First-principles data

- MgCa₃Si₂ [P2₁/m, monoclinic]: r2SCAN meta-GGA electron band mass 0.24 m₀
- chromium germanium telluride (CrGeTe₃) [R3̄, rhombohedral]: r²SCAN+rVV10 electron band mass 0.43 m₀
- InGeTe₃ [R3̄, rhombohedral]: r2SCAN meta-GGA electron band mass 0.14 m₀
- BiSr₂TlS₄ [Cmmm, orthorhombic]: r²SCAN+rVV10 electron band mass 0.20 m₀